Simulation summary

| crystal | symmetry | case | theory | mean nearest-neighbour (NN) spacing [Å] | minimum distance from Al to its nearest neighbors [Å] | maximum first-shell Al–neighbour separation r_max [Å] |
|---|---|---|---|---|---|---|
| Al2CTe | R3m, rhombohedral | +1.5% [1-100]/[0001] shear strain | PBEsol | 2.142 | 1.934 | 2.111 |